Compound, Symmetry, Case, Method, Remark, Result
SiGe3O8, "C2, No. 5", -, PBEsol, -, mass density 3.512 g/cm3; mean nearest-neighbour distance 1.700 Å; unit-cell parameter a 7.067 Å; cell parameter along the b axis 7.058 Å; cell length c 7.091 Å; conventional unit-cell parameter β 90.05 degrees
Ga3P2As, "Cmc21, No. 36", -, r²SCAN+D3(BJ), doubtful: it includes the strain energy of another functional's geometry, E_form -0.48 eV atom⁻¹
ScInGa2O6, "P-3m1, No. 164", "phosphorus replacing oxygen (P_{O}) (next to 1 Ga and 3 Sc), substituted fraction x = 1/18", PBEsol, -, total spin magnetic moment of the cell 1.001 μ_B; largest local magnetic moment (spin contribution) 0.308 μ_B
Sb2Se2Te, "R-3m, No. 166", "silicon replacing antimony (Si_{Sb}), substituted fraction x = 1/14", LDA, doubtful, total spin magnetic moment of the cell 0.012 μ_B; largest local magnetic moment (spin contribution) 0.001 μ_B